With r²SCAN+D3(BJ), we obtain for a sheet of ZrNiBi (Cmcm) (2 layers) a density of states within about 0.2 eV of the Fermi level of 0.540 states/eV per atom.